Computed values

the reactant complex of the gas-phase oxidative addition Ir(hfac)(CO) + H2O → IrH(hfac)(OH)(CO), singlet; hfac: hexafluoroacetylacetonate | ωB97X-D3(BJ) | interatomic distance R(O-H) for the bond cleaved during the reaction: 0.97 Å | O-H Mayer bond order (bond broken by the reaction): 0.95 | iridium–oxygen distance for the bond that the reaction forms: 2.12 Å | Mayer bond order of the Ir–O bond formed in the reaction: 0.44 | iridium–hydrogen distance for the bond that the reaction forms: 2.54 Å | Mayer bond order of the Ir–H bond formed in the reaction: 0.00